DFT results

## TiNbZrN3 (space group P6322)
MS-B86bl results
V/N: 11.1 Å^3/atom

## IrRuSc2 (space group P4/mmm)
DFT (LDA) results
V/N: 15.5 Å^3/atom